Crystal  Space group  Case  Theory  Remark  Overall reaction energy, normalized per atom removed [eV]
SnF4(001)  -  reaction Sn* + 4 F* + 3 H2O(g) → Sn vacancy + SnF(OH)3(g) + 3 HF(g) at a top Sn atom (originally bonded to 6 F), 1.65 nm² cell  ωB97M-V//r²SCAN+rVV10  r2SCAN+rVV10 missed its lab check on which materials etch  5.02
GaF3(01-12) surface with one added formula unit of GaF3  -  reaction Ga* + 3 F* + 3 Si(CH3)3(OCH3)(g) → Ga(OCH3)3(g) + 3 SiF(CH3)3(g) at the added Ga atom (originally bonded to 6 F), simulation cell with a 2.01 nm² cross-section parallel to the surface  RPBE//r²SCAN+rVV10  r2SCAN+rVV10 missed its lab check on which materials etch  0.08
LaF3(0001)  -  reaction La* + 3 F* + 3 CF3COOH(g) → La vacancy + La(CF3COO)3(g) + 3 HF(g) at a top La atom (originally bonded to 9 F), 1.33 nm² cell  HSE06-D3(BJ)//r²SCAN+rVV10  r2SCAN+rVV10 missed its lab check on which materials etch  5.43
six-coordinate site of α-AlF3(01-12)  -  reaction Al* + 3 F* + SiH4(g) → Al vacancy + AlHF2(g) + SiH3F(g) at a top Al atom (originally bonded to 6 F), simulation cell with a 1.92 nm² cross-section parallel to the surface  rev-vdW-DF2//r²SCAN+rVV10  r2SCAN+rVV10 missed its lab check on which materials etch  5.23
β-phase ZrF4(100)  -  reaction Zr* + 4 F* + 2 CH3CN(g) → Zr vacancy + ZrF4(CH3CN)2(g) at a top Zr atom (originally bonded to 6 F), simulation cell with a 1.54 nm² cross-section parallel to the surface  HSE06-D3(BJ)//r²SCAN+rVV10  not checked against measurements  1.91
Y2O3 (bulk)  Ia-3  etch reaction 1/2 Y2O3(s) + 3 CH3COOH(g) → Y(CH3COO)3(g) + 1.5 H2O(g)  ωB97M-V//r²SCAN+rVV10  only r2SCAN+rVV10 has a lab check's verdict  0.42
PdCl2 (bulk)  Pnnm  etch reaction PdCl2(s) + 2 Hhfac(g) → Pd(hfac)2(g) + 2 HCl(g)  RPBE//r²SCAN+rVV10  only r2SCAN+rVV10 has a lab check's verdict  0.51
fluorinated rutile SnO2(110), with 9.3 F per nm²  -  reaction Sn* + 4 F* + 3 C2H6(g) → Sn vacancy + SnF(C2H5)3(g) + 3 HF(g) at a top Sn atom (originally bonded to 5 O and 1 F), 1.29 nm² cell  rev-vdW-DF2//r²SCAN+rVV10  r2SCAN+rVV10 missed its lab check on which materials etch; sensitive to the slab's thickness  6.66
CuCl(110) facet  -  reaction Cu* + Cl* + 2 N2H4(g) → Cu vacancy + CuCl(N2H4)2(g) at a top Cu atom (originally bonded to 3 Cl), simulation cell with a 1.60 nm² cross-section parallel to the surface  r²SCAN+rVV10  not checked against measurements; the whole slab distorted, so it may not be the real surface  0.31
LaCl3(10-10)  -  reaction La* + 3 Cl* + 2 H(Me2amd)(g) → La vacancy + LaCl(Me2amd)2(g) + 2 HCl(g) (Me2amd = N,N'-dimethylacetamidinate) at a top La atom (originally bonded to 8 Cl), 1.96 nm² cell  RPBE//r²SCAN+rVV10  r2SCAN+rVV10 missed its lab check on which materials etch  3.23
ZnCl2(100) (δ polymorph)  -  reaction Zn* + 2 Cl* + H2O(g) → Zn vacancy + ZnCl(OH)(g) + HCl(g) at a top Zn atom (originally bonded to 4 Cl), simulation cell with a 1.82 nm² cross-section parallel to the surface  HSE06-D3(BJ)//r²SCAN+rVV10  r2SCAN+rVV10 missed its lab check on which materials etch  3.65
MgF2(110) facet  -  reaction Mg* + 2 F* + 2 PEt3(g) → Mg vacancy + MgF2(PEt3)2(g) at a top Mg atom (originally bonded to 5 F), simulation cell with a 1.58 nm² cross-section parallel to the surface  rev-vdW-DF2//r²SCAN+rVV10  not checked against measurements  3.47
HfF4(-111) facet  -  reaction Hf* + 4 F* + H2(g) → Hf vacancy + HfHF3(g) + HF(g) at a top Hf atom (originally bonded to 6 F), simulation cell with a 1.78 nm² cross-section parallel to the surface  r²SCAN+rVV10  this method missed its lab check on which materials etch  5.12
CdF2 (bulk)  Fm-3m  etch reaction CdF2(s) + 2 C2H6(g) → Cd(C2H5)2(g) + 2 HF(g)  RPBE//r²SCAN+rVV10  only r2SCAN+rVV10 has a lab check's verdict  3.20
amorphous ZrF4  -  reaction Zr* + 4 F* + 3 CH3OH(g) → Zr vacancy + ZrF(OCH3)3(g) + 3 HF(g) at a top Zr atom (originally bonded to 6 F), simulation cell with a 1.39 nm² cross-section parallel to the surface  r²SCAN+rVV10  this method missed its lab check on which materials etch; one site of one small amorphous model  4.33
ZnF2(110) facet  -  reaction Zn* + 2 F* + 2 PMe3(g) → Zn vacancy + ZnF2(PMe3)2(g) at a top Zn atom (originally bonded to 5 F), simulation cell with a 1.65 nm² cross-section parallel to the surface  ωB97M-V//r²SCAN+rVV10  not checked against measurements  2.01
clean MgO(100) slab  -  reaction Mg* + 2 iPrOH(g) → Mg vacancy holding 2 H + Mg(OiPr)2(g) at a top Mg atom (originally bonded to 5 O), simulation cell with a 1.41 nm² cross-section parallel to the surface  ωB97M-V//r²SCAN+rVV10  r2SCAN+rVV10 missed its lab check on which materials etch  2.82
InF3 (bulk)  R-3c  etch reaction InF3(s) + 3 Hacnac(g) → In(acnac)3(g) + 3 HF(g) (acnac = 4-iminopent-2-en-2-olate)  rev-vdW-DF2//r²SCAN+rVV10  only r2SCAN+rVV10 has a lab check's verdict  2.07
YF3(010) with one added YF3 unit  -  reaction Y* + 3 F* + 3 Hacac(g) → Y(acac)3(g) + 3 HF(g) at the added Y atom (originally bonded to 6 F), 1.66 nm² cell  RPBE//r²SCAN+rVV10  r2SCAN+rVV10 missed its lab check on which materials etch  1.29
bare CoO(100)  -  reaction Co* + 2 HCl(g) + PMe3(g) → Co vacancy holding 2 H + CoCl2(PMe3)(g) at a top Co atom (originally bonded to 5 O), 1.42 nm² cell  HSE06-D3(BJ)//r²SCAN+rVV10  not checked against measurements; a structure isn't fully relaxed; another spin state is close in energy  -1.17
crystalline Fe  Im-3m  etch reaction Fe(s) + 2 Hhfac(g) → Fe(hfac)2(g) + H2(g)  rev-vdW-DF2//r²SCAN+rVV10  only r2SCAN+rVV10 has a lab check's verdict  0.22
ScF3(100) at its fivefold site  -  reaction Sc* + 3 F* + CH3CN(g) → Sc vacancy + ScF3(CH3CN)(g) at a top Sc atom (originally bonded to 5 F), 1.62 nm² cell  rev-vdW-DF2//r²SCAN+rVV10  not checked against measurements; includes a rearrangement of the surface; the vacancy's form may be peculiar to r2SCAN+rVV10  3.81
MgCl2(10-14) facet  -  reaction Mg* + 2 Cl* + 2 Hdmae(g) → Mg vacancy + Mg(dmae)2(g) + 2 HCl(g) (dmae = 2-dimethylaminoethoxide) at a top Mg atom (originally bonded to 5 Cl), simulation cell with a 1.56 nm² cross-section parallel to the surface  rev-vdW-DF2//r²SCAN+rVV10  r2SCAN+rVV10 missed its lab check on which materials etch  3.32
bare α-Al2O3(0001)  -  reaction Al* + 3 HCl(g) + 2 CH3CN(g) → Al vacancy holding 3 H + AlCl3(CH3CN)2(g) at a top Al atom (originally bonded to 3 O), 1.37 nm² cell  RPBE//r²SCAN+rVV10  not checked against measurements  -2.31
bare m-ZrO2(-111) surface  -  reaction Zr* + 4 Htfac(g) → Zr vacancy holding 4 H + Zr(tfac)4(g) (tfac = trifluoroacetylacetonate) at a top Zr atom (originally bonded to 6 O), simulation cell with a 1.33 nm² cross-section parallel to the surface  RPBE//r²SCAN+rVV10  r2SCAN+rVV10 missed its lab check on which materials etch  -1.03
amorphous HfOF2  -  reaction Hf* + 4 F* + 2 Hacac(g) → Hf vacancy + HfF2(acac)2(g) + 2 HF(g) at a top Hf atom (originally bonded to 6 F), simulation cell with a 1.39 nm² cross-section parallel to the surface  RPBE//r²SCAN+rVV10  r2SCAN+rVV10 missed its lab check on which materials etch; one site of one small amorphous model  0.95
CaF2 (bulk)  Fm-3m  etch reaction CaF2(s) + pyridine(g) → CaF2(py)(g) (py = pyridine)  r²SCAN+rVV10  -  3.52
NiO (bulk)  Fm-3m  etch reaction NiO(s) + 2 Htfac(g) → Ni(tfac)2(g) + H2O(g) (tfac = trifluoroacetylacetonate)  r²SCAN+rVV10  another spin state is close in energy  0.33
SrF2(111) facet  -  reaction Sr* + 2 F* + NH3(g) → Sr vacancy + SrF(NH2)(g) + HF(g) at a top Sr atom (originally bonded to 7 F), simulation cell with a 1.29 nm² cross-section parallel to the surface  ωB97M-V//r²SCAN+rVV10  r2SCAN+rVV10 missed its lab check on which materials etch  8.52
m-HfO2(-111) chlorinated to 9.2 Cl per nm²  -  reaction Hf* + 4 Cl* + 3 CH3SH(g) → Hf vacancy + HfCl(SCH3)3(g) + 3 HCl(g) at a top Hf atom (originally bonded to 4 O and 3 Cl), simulation cell with a 1.31 nm² cross-section parallel to the surface  r²SCAN+rVV10  this method missed its lab check on which materials etch; includes the strain of a crowded layer; may include a rearrangement of the surface  3.55
clean CaO(100) slab  -  reaction Ca* + 2 Hhfac(g) → Ca vacancy holding 2 H + Ca(hfac)2(g) at a top Ca atom (originally bonded to 5 O), simulation cell with a 1.37 nm² cross-section parallel to the surface  r²SCAN+rVV10  this method missed its lab check on which materials etch  -1.06
LiF(100) facet  -  reaction Li* + F* + 2 PEt3(g) → Li vacancy + LiF(PEt3)2(g) at a top Li atom (originally bonded to 5 F), simulation cell with a 1.18 nm² cross-section parallel to the surface  rev-vdW-DF2//r²SCAN+rVV10  not checked against measurements  2.45